Within HSE, a Si dangling bond (backed by three O) with added S near the interface of SiO2 on Si0.75Ge0.25(001) strained to Si (3.6 Å into the a-SiO2 from interface 2) (remark: one site in one model; shallow levels aren't counted; a lower structure may be missing) is found to have a charge state with minimum formation energy at the Si0.75Ge0.25 VBM of 0.00 e and an equilibrium charge state with E_F at the conduction band edge of Si0.75Ge0.25 of -1 e.
Within HSE06//r2SCAN+rVV10, H adsorbed on clean GaAs(110), coverage 17.7 nm⁻² (1.35 nm² slab cell) (remark: a rebuilt layer, which a real surface needn't reach; r2SCAN+rVV10 missed its lab check on level shifts) is found to have a vacuum-level shift ΔE_vac from the unmodified surface, with the slab-interior potential as reference of -0.69 eV.